## K2ScO6Cl (space group Fm-3m)
MACE-MPA-0 (machine-learned potential) results
remark: without LO-TO splitting
highest phonon wavenumber at q = 0 (without LO–TO splitting): 555 cm-1